DFT results

AlB<sub>6</sub>N<sub>7</sub> (Fmm2)
functional: PET-OMAD-S (machine-learned potential)
remark: doubtful: it includes the strain energy of another functional's geometry
formation energy per atom: -1.20 eV/atom

LiCu<sub>3</sub>Si<sub>2</sub> (lithium copper silicide) (P-3m1)
functional: WC
density of electronic states g(E) within roughly 0.4 eV on either side of the Fermi level: 0.358 states/eV per atom

Ba2SnTiO6 (Fm-3m)
functional: rigid-ion Morse (force field)
remark: doubtful
relative total energy (P4mm phase taken as zero): -2.90 meV per atom

SnGeBi<sub>4</sub>Te<sub>8</sub>, nanosheet, +1.2% biaxial strain in its plane
functional: DFT-PBEsol
ionisation energy: 5.00 eV

HfMn<sub>6</sub>Si<sub>6</sub> (hafnium manganese silicide) (P6/mmm)
functional: DFT-PBE
magnetic moment: 0.79 μ_B/atom

ordered TaS<sub>1.5</sub>Se<sub>0.5</sub> (P3m1)
functional: MACE-MPA-0 (machine-learned potential)
remark: doubtful: it includes the strain energy of another functional's geometry
formation energy per atom: -0.98 eV/atom

CdTeMoO<sub>6</sub> (P-42<sub>1</sub>m), +2% biaxial strain in the (001) plane, other dimensions held
functional: PET-MAD-S 1.6+D3(BJ) (machine-learned potential)
remark: without LO-TO splitting
highest optical phonon frequency at Γ: 943 1/cm

normal spinel CoGa<sub>2</sub>O<sub>4</sub>
functional: rSCAN
calculated energy gap: 1.25 eV
observed: optical gap 3.55 eV (spinel, single crystal, pseudo-direct, optical absorption)